Computed values

According to r2SCAN, a Ga atom (bonded to 4 O; 3.70 Å from the defect) at an O vacancy (charge +2; the missing O was bonded to 1 Ga and 2 Zn; nearest metals Ga at 2.0 Å, Ga at 3.0 Å, Zn at 3.0 Å, Zn at 3.0 Å and Ga at 3.1 Å) in a-InGaZnO₄ (cooling rate 270 K/ps) (remark: not checked against measurements; a learned potential made the glass; includes a lasting rearrangement of the glass; without the cell's charged background, about 0.2 eV higher per unit of positive charge; with the core hole its sign may differ) has an initial-state Ga 1s core-level binding energy shift relative to the Ga average in the defect-free film of 0.14 eV and a ΔEB(Ga 1s, initial state) with respect to the same site in the defect-free cell of 0.26 eV.